DFT results

potassium thorium selenide K2Th2Se5 (Cmcm, no. 63), (010) surface plane by r2SCAN+rVV10 (remark: may be polar) → γ_surf 0.67 J/m^2
thallium scandium sulfide TlScS2 (R-3m, no. 166) by DFT-HSE06 → calculated lowest direct bandgap 2.61 eV
SrRh2As2 (I4/mmm), (103) surface by the study of adsorption in HSE06+D4 (starting from r2SCAN's structures) → energy of adsorption of hydrogen from D4-corrected HSE06 -0.20 eV, CO adsorption energy (HSE06+D4) -1.532 eV, HSE06+D4 adsorption energy difference ΔE_H* − ΔE_CO* 1.33 eV
SrSi2B2O8 (1-10) (P-1, no. 2) by r2SCAN+rVV10 → γ_surf 0.90 J/m^2
zinc indium gallium telluride ZnInGaTe4 (I-4, no. 82), (100) surface plane by r2SCAN+rVV10 (remark: about 0.3 eV less on a face of like energy) → IE (semilocal DFT) 5.68 eV, electron affinity χ from a semilocal functional 4.32 eV
zirconium trisulfide (P21/m, no. 11) by optB86b-vdW → exfoliation energy 23.5 meV/Å^2
potassium hafnium sulfide KHf4S8 (R-3m, no. 166), V_S[0] defect, S-rich by r2SCAN+rVV10 → defect formation enthalpy ΔH_f 4.43 eV
lutetium tantalate (P2/c, no. 13), Hf_Lu defect by r2SCAN, against HSE06's band edges → E_C − E_D 0.94 eV, depth of the defect's deepest level from the nearer band edge 0.94 eV
alpha-titanium (P63/mmc, no. 194), dilute solid solution of germanium by DFT-r2SCAN → ΔH_sol(Ge on Ti site) -1.42 eV, Ti-site substitutional solution enthalpy of Ge at solute saturation 0.59 eV, relaxation volume of Ge on the Ti site -5.1 Å³, E_b(Ge_Ti–vacancy) 0.21 eV
Mo40B24P (P422, no. 89), nonmagnetic calculation by DFT-r2SCAN → mass per unit volume 8.97 g/cc, cohesive energy E_c 6.15 eV per atom, N(E_F) 0.534 per eV per atom
RbKSiS3 (C2/m) by DFT-HSE06 → E_f -1.23 eV per atom
scandium zirconium vanadium germanide Sc4ZrV23Ge24 (C2, no. 5), (110) surface plane by DFT-r2SCAN → γ_surf 1.77 J/m^2
intermetallic Cu3In2 (P-3m1, no. 164) by DFT-r2SCAN → E_f 0.00 eV per atom
In5SnSb3Te (P1), neutral In vacancy by DFT-r2SCAN → ΔM_tot per vacancy 0.00 Bohr magnetons
cesium cobalt oxide CsCo3O6 (Cmcm, no. 63) by DFT-r2SCAN → atomic volume 14.3 A^3/atom
NaMgF3 (Pnma) by DFT-r2SCAN → net spin moment 0.00 μB per atom
hafnium tin technetium oxide Hf12Sn3TcO32 (C2, no. 5) by PBE0 → atomic volume 12.1 A^3/atom
hafnium cobalt boride HfCo3B2 (P6/mmm, no. 191) by r2SCAN+rVV10 → shear modulus 179 GPa, E 443 GPa
silver tantalum sulfide AgTaS3 (Cmcm, no. 63) by DFT-r2SCAN → mass per unit volume 6.86 g/cc, formation energy with respect to competing phases 11 meV/atom, cohesive energy E_c 4.74 eV per atom, N(E_F) 0.01 per eV per atom; vs experiment: AgTaS3 (phase not stated): density = 6.82 g/cm³ (orthorhombic, layered)
zirconium silicide Zr3Si (P42/n, no. 86), (120) surface plane by r2SCAN+rVV10 → work function φ 3.72 eV
barium palladium germanide BaPd2Ge (Pmmn, no. 59) by DFT-r2SCAN → shear modulus 18 GPa, E 49 GPa
Ca3Hg2 (P4/mbm) by r2SCAN+rVV10 → shear modulus 12 GPa, E 32 GPa
cerium rhodium boride CeRh3B (Pm-3m, no. 221), (100) surface plane by r2SCAN+rVV10 → γ_surf 2.16 J/m^2
Ho3Pd8Sb4 (Fm-3m) by DFT-HSE06 (remark: 4f levels left out) → calculated bandgap energy 0.00 eV
intermetallic BaMg2Pt (Cmcm, no. 63), V_Pt[0] defect by DFT-r2SCAN → ΔM_tot per vacancy 0.00 Bohr magnetons
petedunnite (CaZnSi2O6) by DFT-r2SCAN → crystal elongation from the Wulff construction 1.1, equilibrium morphology flatness 1.197, fractional area of the dominant set of symmetry-equivalent faces on the Wulff polyhedron 43 %, weighted surface energy γ̄ (Wulff shape) 0.99 J/m^2, formation energy ΔE_f for a 5 nm crystallite -2.782 eV per atom, Wulff shape sphericity Ψ 0.89
yttrium hafnium nitride YHf4N6 (Cmcm, no. 63) by DFT-r2SCAN → mass per unit volume 10.80 g/cc, formation energy with respect to competing phases -55 meV/atom, cohesive energy E_c 7.31 eV per atom, N(E_F) 0.10 per eV per atom
intermetallic Hf3VMn8 (P3m1, no. 156) by DFT-r2SCAN → maximum atomic magnetic moment μ_max 3.18 Bohr magnetons, μ_0M_s 0.00 T, absolute value of the spin polarization at E_F 0.00 %
lanthanum nickel boride LaNi2B2 (I4/mmm, no. 139) by DFT-r2SCAN → E_f -0.40 eV per atom
thallium silver telluride Tl3AgTe2 (P21/c, no. 14) by r2SCAN+rVV10 → mass per unit volume 8.84 g/cc, formation energy with respect to competing phases -1 meV/atom, cohesive energy E_c 2.83 eV per atom
ordered Cd0.25Zn0.75Se (Pmn21, no. 31) by r2SCAN+rVV10 → mass per unit volume 5.44 g/cc, formation energy with respect to competing phases 8 meV/atom, cohesive energy E_c 2.94 eV per atom
beta-thulium disilicate by DFT-r2SCAN → bulk modulus 160 GPa